PBEsol+SOC run on Zr6FeCo5 (space group #65), (010) surface, 6.7-Å-thick slab finished: E_vac − EF = 4.01 eV
BLYP run on WCr (space group P4/nmm), (001) surface, 6.0 Å film finished: E_vac − EF = 3.30 eV
r2SCAN+rVV10 run on Mn2Rh6B (space group Fm-3m), (111) surface, 17.9 Å film finished: E_vac − EF = 4.82 eV
HLE17 run on BiInSb2Te6, Te-site Br (Br_Te) (next to 1 In and 2 Sb) in a sheet, substituted fraction x = 1/12 (remark: doubtful) finished: E_vac − EF = 5.48 eV
SCAN+rVV10 run on V6Mo (space group #148), (11-20) surface, 16.7-Å-thick slab finished: E_vac − EF = 4.28 eV
LDA run on Pd3S2 (space group R32), (0001) surface, 10.3 Å film finished: E_vac − EF = 5.61 eV
PBEsol run on Sc2GeTe (space group #160), (11-20) surface, 9.9-Å-thick slab finished: E_vac − EF = 3.99 eV
HSE06+D3(BJ) run on HfTaS2Se2 (space group #12), freestanding sheet, 4 layers thick (remark: doubtful) finished: E_vac − EF = 5.03 eV
HSE06 run on Ta3NbC2N2 (space group #187), (11-20) surface, 7.4-Å-thick slab finished: E_vac − EF = 4.37 eV
r²SCAN run on Pd2B (space group #58), (110) surface, 6.9-Å-thick slab finished: E_vac − EF = 4.35 eV
LDA run on Ag3SiTe4 (space group #31), (110) surface, 11.3-Å-thick slab finished: E_vac − EF = 5.19 eV
rev-vdW-DF2 run on MoIrAl, slab model of the (001) surface, t_film ≈ 11 Å, surface ∥ parent {10-10}_hex, Ru replacing the outermost Al finished: E_vac − EF = 5.17 eV
HSE12 run on HfAuIn (space group #139), (110) surface, 7.2-Å-thick slab finished: E_vac − EF = 4.32 eV
r²SCAN run on IrSn4 (space group #125), (100) surface, 6.3-Å-thick slab (remark: doubtful) finished: E_vac − EF = 4.27 eV
LDA run on LaGa4Al (space group #63), (110) surface, 4.3-Å-thick slab finished: E_vac − EF = 3.50 eV
r²SCAN run on CaGe3, slab model of the (101) surface, thickness of about 13 Å, with substitution of the outermost Ge by Si finished: E_vac − EF = 4.27 eV
r²SCAN run on Y4Pd2Ag (space group #166), (10-11) surface, 12.6-Å-thick slab finished: E_vac − EF = 2.96 eV
PBEsol run on TaWAu, slab model of the (100) surface, thickness of about 8 Å, with substitution of the outermost Au by Pt finished: E_vac − EF = 4.37 eV
r²SCAN run on KIrS2 (space group #166), (11-20) surface, 5.6-Å-thick slab finished: E_vac − EF = 3.53 eV
LDA run on Sr2Ca2Zn3 (space group #166), (0001) surface, 8.8-Å-thick slab finished: E_vac − EF = 2.56 eV
r²SCAN run on Pd2Cu2InSn (space group #107), (100) surface, 7.5-Å-thick slab finished: E_vac − EF = 4.53 eV
r²SCAN run on nickel carbide (space group #182), (11-20) surface, 4.5-Å-thick slab finished: E_vac − EF = 4.68 eV
HSE06 run on Y3AgAl3Ge2 (space group #189), (10-10) surface, 6.0-Å-thick slab finished: E_vac − EF = 2.96 eV
HSE06 run on PtNb2S6, neutral missing S atom (V_S) (site 1 of 3) in a sheet, 27-atom simulation cell (remark: doubtful) finished: E_vac − EF = 5.53 eV